DFT results

[r2SCAN] a-InGaO (In:Ga = 3:1), O atom (bonded to 4 In; 3.22 Å from the defect) at interstitial H (charge +1; as a hydroxyl; nearest metals Ga at 2.4 Å, In at 2.6 Å, In at 2.7 Å, In at 2.8 Å and In at 3.1 Å) (remark: not checked against measurements; a learned potential made the glass; without the cell's charged background, about 0.2 eV higher per unit of positive charge; with the core hole its sign may differ): O 1s BE shift (initial state only) vs. mean O BE of the defect-free film = -0.08 eV, initial-state oxygen 1s core-electron binding energy minus that of the same atom without the defect = 0.14 eV
[r2SCAN] a-In–Ga–Zn–O with cation ratio In:Ga:Zn = 2:1:3, O atom (bonded to 2 In and 1 Zn; 2.99 Å from the defect) at an O vacancy holding one H (charge -1; as H on metal; the missing O was bonded to 3 In; nearest metals In at 2.1 Å, In at 2.6 Å, In at 2.6 Å, Ga at 2.6 Å and Ga at 3.1 Å) (remark: not checked against measurements; a learned potential made the glass; the structure isn't a minimum in HSE06; it may ionize in a larger cell; metals trap two of the electrons, and in HSE06 such forms are almost never as stable as charge +1; without the cell's charged background, about 0.2 eV higher per unit of positive charge; with the core hole its sign may differ): O 1s BE shift (initial state only) vs. mean O BE of the defect-free film = -0.75 eV, initial-state oxygen 1s core-electron binding energy minus that of the same atom without the defect = -0.24 eV
[r2SCAN] a-GaZnO (Ga:Zn = 2:1), O atom (bonded to 3 Ga; 2.55 Å from the defect) at an O vacancy holding one H (charge -1; as H on metal; the missing O was bonded to 2 Ga and 1 Zn; nearest metals Zn at 1.8 Å, Ga at 1.8 Å, Ga at 2.4 Å, Ga at 3.0 Å and Ga at 3.2 Å) (remark: not checked against measurements; a learned potential made the glass; it may ionize in a larger cell; metals trap two of the electrons; without the cell's charged background, about 0.2 eV higher per unit of positive charge; with the core hole its sign may differ): O 1s BE shift (initial state only) vs. mean O BE of the defect-free film = -0.50 eV, initial-state oxygen 1s core-electron binding energy minus that of the same atom without the defect = -0.09 eV
[r2SCAN] a-In–Ga–Zn–O with cation ratio In:Ga:Zn = 1:3:2, O atom (bonded to 1 In, 1 Ga and 2 Zn; 3.08 Å from the defect) at an O vacancy (charge +2; the missing O was bonded to 2 In and 1 Ga; nearest metals In at 2.2 Å, Ga at 2.8 Å, In at 3.0 Å, Zn at 3.2 Å and Ga at 3.3 Å) (remark: not checked against measurements; a learned potential made the glass; without the cell's charged background, about 0.2 eV higher per unit of positive charge; with the core hole its sign may differ): O 1s BE shift (initial state only) vs. mean O BE of the defect-free film = 0.50 eV, initial-state oxygen 1s core-electron binding energy minus that of the same atom without the defect = 0.25 eV
[r2SCAN] a-InZnO (In:Zn = 1:3), O atom (bonded to 1 In and 3 Zn; 3.80 Å from the defect) at an O vacancy holding one H (charge +1; as H on metal; the missing O was bonded to 3 In and 1 Zn; nearest metals In at 2.0 Å, In at 2.3 Å, Zn at 2.6 Å, In at 2.7 Å and In at 3.6 Å) (remark: not checked against measurements; a learned potential made the glass; without the cell's charged background, about 0.2 eV higher per unit of positive charge; with the core hole its sign may differ): O 1s BE shift (initial state only) vs. mean O BE of the defect-free film = -0.03 eV, initial-state oxygen 1s core-electron binding energy minus that of the same atom without the defect = 0.17 eV
[r2SCAN] amorphous In-Ga-Zn oxide (In:Ga:Zn = 2:3:1), O atom (bonded to 2 In, 1 Ga and 1 Zn; 3.56 Å from the defect) at an O vacancy with one H 3.4 Å away (charge -1; as H on metal; the missing O was bonded to 2 In, 1 Ga and 1 Zn; the metals nearest to the vacant site are In at 1.5 Å, In at 1.8 Å, In at 2.6 Å, In at 2.8 Å and Ga at 3.4 Å) (remark: not checked against measurements; a learned potential made the glass; metals trap two of the electrons, and in HSE06 such forms are almost never as stable as charge +1; without the cell's charged background, about 0.2 eV higher per unit of positive charge; with the core hole its sign may differ): O 1s BE shift (initial state only) vs. mean O BE of the defect-free film = 0.45 eV, initial-state oxygen 1s core-electron binding energy minus that of the same atom without the defect = 0.11 eV
[r2SCAN] amorphous In-Zn oxide (In:Zn = 2:1), O atom (bonded to 3 In and 1 Zn; 2.88 Å from the defect) at an O vacancy holding one H (charge +1; as H on metal; the missing O was bonded to 2 In and 2 Zn; nearest metals Zn at 2.2 Å, Zn at 2.3 Å, In at 2.3 Å, In at 2.6 Å and In at 3.0 Å) (remark: not checked against measurements; a learned potential made the glass; without the cell's charged background, about 0.2 eV higher per unit of positive charge; with the core hole its sign may differ): O 1s BE shift (initial state only) vs. mean O BE of the defect-free film = 0.26 eV, initial-state oxygen 1s core-electron binding energy minus that of the same atom without the defect = 0.20 eV
[r2SCAN] low-density amorphous InGaZnO4 (4.75 g/cm³), O atom (bonded to 2 Ga and 1 Zn; 2.56 Å from the defect) at an O vacancy holding one H (charge -1; as H on metal; the missing O was bonded to 2 In, 1 Ga and 1 Zn; nearest metals In at 1.7 Å, Ga at 2.0 Å, In at 2.4 Å, Zn at 2.7 Å and Zn at 3.4 Å) (remark: not checked against measurements; a learned potential made the glass; it may ionize in a larger cell; metals trap two of the electrons, and in HSE06 such forms are almost never as stable as charge +1; without the cell's charged background, about 0.2 eV higher per unit of positive charge; with the core hole its sign may differ): O 1s BE shift (initial state only) vs. mean O BE of the defect-free film = 0.44 eV, initial-state oxygen 1s core-electron binding energy minus that of the same atom without the defect = -0.13 eV
[r2SCAN] a-InZnO (In:Zn = 1:5), O atom (bonded to 1 In and 3 Zn; 3.42 Å from the defect) at an O vacancy (charge +2; the missing O was bonded to 4 Zn; nearest metals Zn at 1.9 Å, Zn at 2.0 Å, Zn at 2.1 Å, Zn at 2.9 Å and Zn at 3.3 Å) (remark: not checked against measurements; a learned potential made the glass; without the cell's charged background, about 0.2 eV higher per unit of positive charge; with the core hole its sign may differ): O 1s BE shift (initial state only) vs. mean O BE of the defect-free film = 0.12 eV, initial-state oxygen 1s core-electron binding energy minus that of the same atom without the defect = -0.39 eV
[r2SCAN] a-GaZnO (Ga:Zn = 1:5), O atom (bonded to 1 Ga and 2 Zn; 2.79 Å from the defect) at an O vacancy (charge +2; the missing O was bonded to 1 Ga and 3 Zn; nearest metals Zn at 2.3 Å, Zn at 2.4 Å, Zn at 2.5 Å, Ga at 3.1 Å and Zn at 3.4 Å) (remark: not checked against measurements; a learned potential made the glass; includes a lasting rearrangement of the glass; without the cell's charged background, about 0.2 eV higher per unit of positive charge; with the core hole its sign may differ): O 1s BE shift (initial state only) vs. mean O BE of the defect-free film = 0.36 eV, initial-state oxygen 1s core-electron binding energy minus that of the same atom without the defect = 0.75 eV
[r2SCAN] a-In–Ga–Zn–O with cation ratio In:Ga:Zn = 2:1:1, O atom (bonded to 2 In and 1 Ga; 3.47 Å from the defect) at an O vacancy with one H 2.1 Å away (charge -1; as H on metal; the missing O was bonded to 2 In and 1 Ga; the metals nearest to the vacant site are Ga at 1.5 Å, In at 1.7 Å, In at 2.3 Å, Ga at 3.8 Å and In at 3.9 Å) (remark: not checked against measurements; a learned potential made the glass; metals trap two of the electrons, and in HSE06 such forms are almost never as stable as charge +1; without the cell's charged background, about 0.2 eV higher per unit of positive charge; with the core hole its sign may differ): O 1s BE shift (initial state only) vs. mean O BE of the defect-free film = -0.06 eV, initial-state oxygen 1s core-electron binding energy minus that of the same atom without the defect = 0.05 eV
[r2SCAN] amorphous In-Ga-Zn oxide (In:Ga:Zn = 1:4:1), O atom (bonded to 1 In and 2 Ga; 3.60 Å from the defect) at interstitial H (charge +1; as a hydroxyl; nearest metals Zn at 2.4 Å, Ga at 2.6 Å, In at 2.7 Å, Ga at 2.9 Å and Ga at 3.3 Å) (remark: not checked against measurements; a learned potential made the glass; without the cell's charged background, about 0.2 eV higher per unit of positive charge; with the core hole its sign may differ): O 1s BE shift (initial state only) vs. mean O BE of the defect-free film = -0.27 eV, initial-state oxygen 1s core-electron binding energy minus that of the same atom without the defect = 0.09 eV
[r2SCAN] a-InGaO (In:Ga = 1:2), O atom (bonded to 1 In and 2 Ga; 2.85 Å from the defect) at an O vacancy (charge +2; the missing O was bonded to 3 Ga; nearest metals Ga at 1.8 Å, Ga at 2.1 Å, Ga at 2.8 Å, In at 3.1 Å and Ga at 3.5 Å) (remark: not checked against measurements; a learned potential made the glass; without the cell's charged background, about 0.2 eV higher per unit of positive charge; with the core hole its sign may differ): O 1s BE shift (initial state only) vs. mean O BE of the defect-free film = 0.39 eV, initial-state oxygen 1s core-electron binding energy minus that of the same atom without the defect = -0.10 eV
[r2SCAN] amorphous In-Ga oxide (In:Ga = 1:5), O atom (bonded to 3 Ga; 2.93 Å from the defect) at an O vacancy holding one H (charge -1; as H on metal; the missing O was bonded to 1 In and 2 Ga; nearest metals Ga at 1.6 Å, Ga at 2.0 Å, In at 2.2 Å, Ga at 3.3 Å and Ga at 3.3 Å) (remark: not checked against measurements; a learned potential made the glass; metals trap two of the electrons, and in HSE06 such forms are almost never as stable as charge +1; without the cell's charged background, about 0.2 eV higher per unit of positive charge; with the core hole its sign may differ): O 1s BE shift (initial state only) vs. mean O BE of the defect-free film = 0.12 eV, initial-state oxygen 1s core-electron binding energy minus that of the same atom without the defect = 0.05 eV
[r2SCAN] a-In–Ga–Zn–O with cation ratio In:Ga:Zn = 1:1:2, O atom (bonded to 1 In, 1 Ga and 2 Zn; 3.85 Å from the defect) at an O vacancy with one H 3.4 Å away (charge -1; as H on metal; the missing O was bonded to 1 Ga and 3 Zn; the metals nearest to the vacant site are Zn at 1.5 Å, Ga at 1.6 Å, Zn at 2.8 Å, Zn at 3.3 Å and Zn at 3.4 Å) (remark: not checked against measurements; a learned potential made the glass; metals trap two of the electrons, and in HSE06 such forms are almost never as stable as charge +1; without the cell's charged background, about 0.2 eV higher per unit of positive charge; with the core hole its sign may differ): O 1s BE shift (initial state only) vs. mean O BE of the defect-free film = 0.22 eV, initial-state oxygen 1s core-electron binding energy minus that of the same atom without the defect = -0.02 eV
[r2SCAN] a-GaZnO (Ga:Zn = 1:1), O atom (bonded to 2 Ga and 1 Zn; 1.61 Å from the defect) at interstitial H (charge -1; as a hydroxyl; nearest metals Zn at 2.2 Å, Zn at 2.4 Å, Ga at 2.5 Å, Ga at 3.0 Å and Ga at 3.0 Å) (remark: not checked against measurements; a learned potential made the glass; metals trap two of the electrons; includes a lasting rearrangement of the glass; without the cell's charged background, about 0.2 eV higher per unit of positive charge; with the core hole its sign may differ): O 1s BE shift (initial state only) vs. mean O BE of the defect-free film = -0.23 eV, initial-state oxygen 1s core-electron binding energy minus that of the same atom without the defect = 0.30 eV
[r2SCAN] amorphous Ga2O3, O atom (bonded to 3 Ga; 3.53 Å from the defect) (the higher in shift of 2 such) at interstitial H (charge -1; as a hydroxyl; nearest metals Ga at 2.4 Å, Ga at 2.4 Å, Ga at 2.5 Å, Ga at 3.0 Å and Ga at 3.2 Å) (remark: not checked against measurements; a learned potential made the glass; metals trap two of the electrons; without the cell's charged background, about 0.2 eV higher per unit of positive charge; with the core hole its sign may differ): O 1s BE shift (initial state only) vs. mean O BE of the defect-free film = 0.49 eV, initial-state oxygen 1s core-electron binding energy minus that of the same atom without the defect = 0.04 eV
[r2SCAN] amorphous In-Ga-Zn oxide (In:Ga:Zn = 3:2:1), O atom (bonded to 2 In and 2 Ga; 3.25 Å from the defect) at an O vacancy holding one H (charge -1; as H on metal; the missing O was bonded to 1 In, 1 Ga and 1 Zn; nearest metals In at 1.9 Å, Ga at 2.0 Å, Zn at 2.4 Å, In at 2.5 Å and Ga at 3.0 Å) (remark: not checked against measurements; a learned potential made the glass; it may ionize in a larger cell; metals trap two of the electrons, and in HSE06 such forms are almost never as stable as charge +1; includes a lasting rearrangement of the glass; without the cell's charged background, about 0.2 eV higher per unit of positive charge; with the core hole its sign may differ): O 1s BE shift (initial state only) vs. mean O BE of the defect-free film = -0.24 eV, initial-state oxygen 1s core-electron binding energy minus that of the same atom without the defect = -0.10 eV
[r2SCAN] a-GaZnO (Ga:Zn = 1:2), O atom (bonded to 1 Ga and 3 Zn; 3.11 Å from the defect) at an O vacancy (charge 0; the missing O was bonded to 4 Zn; nearest metals Zn at 1.5 Å, Zn at 1.6 Å, Zn at 1.9 Å, Zn at 2.2 Å and Zn at 3.1 Å) (remark: not checked against measurements; a learned potential made the glass; with the core hole its sign may differ): O 1s BE shift (initial state only) vs. mean O BE of the defect-free film = 0.20 eV, initial-state oxygen 1s core-electron binding energy minus that of the same atom without the defect = 0.03 eV
[r2SCAN] amorphous In-Ga-Zn oxide (In:Ga:Zn = 1:3:6), O atom (bonded to 1 Ga and 3 Zn; 3.22 Å from the defect) at an O vacancy (charge +2; the missing O was bonded to 1 Ga and 3 Zn; nearest metals Zn at 1.7 Å, Ga at 2.3 Å, Ga at 2.6 Å, Zn at 2.8 Å and Zn at 2.8 Å) (remark: not checked against measurements; a learned potential made the glass; includes a lasting rearrangement of the glass; without the cell's charged background, about 0.2 eV higher per unit of positive charge; with the core hole its sign may differ): O 1s BE shift (initial state only) vs. mean O BE of the defect-free film = 0.49 eV, initial-state oxygen 1s core-electron binding energy minus that of the same atom without the defect = 0.04 eV
[r2SCAN] a-InZnO (In:Zn = 1:2), O atom (bonded to 2 In and 2 Zn; 3.27 Å from the defect) at interstitial H (charge -1; as H on metal; nearest metals Zn at 1.8 Å, In at 2.0 Å, In at 2.1 Å, Zn at 2.9 Å and Zn at 2.9 Å) (remark: not checked against measurements; a learned potential made the glass; usually not the lowest form at this charge; includes a lasting rearrangement of the glass; without the cell's charged background, about 0.2 eV higher per unit of positive charge; with the core hole its sign may differ): O 1s BE shift (initial state only) vs. mean O BE of the defect-free film = 0.21 eV, initial-state oxygen 1s core-electron binding energy minus that of the same atom without the defect = -0.22 eV
[r2SCAN] a-InGaO (In:Ga = 2:1), O atom (bonded to 2 In and 2 Ga; 2.43 Å from the defect) at interstitial H (charge +1; as a hydroxyl; nearest metals In at 2.5 Å, In at 2.6 Å, In at 2.8 Å, Ga at 2.8 Å and In at 3.1 Å) (remark: not checked against measurements; a learned potential made the glass; without the cell's charged background, about 0.2 eV higher per unit of positive charge; with the core hole its sign may differ): O 1s BE shift (initial state only) vs. mean O BE of the defect-free film = -0.10 eV, initial-state oxygen 1s core-electron binding energy minus that of the same atom without the defect = 0.15 eV
[r2SCAN] a-In–Ga–Zn–O with cation ratio In:Ga:Zn = 1:2:1, O atom (bonded to 1 In, 1 Ga and 1 Zn; 3.92 Å from the defect) at an O vacancy with one H 3.9 Å away (charge -1; as H on metal; the missing O was bonded to 1 In and 2 Ga; the metals nearest to the vacant site are In at 1.4 Å, Ga at 1.7 Å, Zn at 2.2 Å, Ga at 2.8 Å and Zn at 3.6 Å) (remark: not checked against measurements; a learned potential made the glass; metals trap two of the electrons, and in HSE06 such forms are almost never as stable as charge +1; without the cell's charged background, about 0.2 eV higher per unit of positive charge; with the core hole its sign may differ): O 1s BE shift (initial state only) vs. mean O BE of the defect-free film = -0.17 eV, initial-state oxygen 1s core-electron binding energy minus that of the same atom without the defect = -0.16 eV
[r2SCAN] amorphous In-Ga oxide (In:Ga = 1:1), O atom (of a hydroxyl; neighbours Ga at 1.88 Å (which has 4 O), In at 2.12 Å (6 O); H at 0.994 Å; 0.99 Å from the defect) at interstitial H (charge +1; as a hydroxyl; nearest metals Ga at 2.5 Å, In at 2.7 Å, In at 2.7 Å, Ga at 2.8 Å and In at 3.1 Å) (remark: not checked against measurements; a learned potential made the glass; without the cell's charged background, about 0.2 eV higher per unit of positive charge; with the core hole its sign may differ): O 1s BE shift (initial state only) vs. mean O BE of the defect-free film = 0.28 eV, initial-state oxygen 1s core-electron binding energy minus that of the same atom without the defect = 0.70 eV